FeMo₂ (space group P-3m1), P-3m1 order with 67% unlike pairs; r2SCAN+rVV10 (remark: doubtful: it includes the strain energy of another functional's geometry); energy relative to the P-3m1 order with 50% unlike pairs 35.41 meV/atom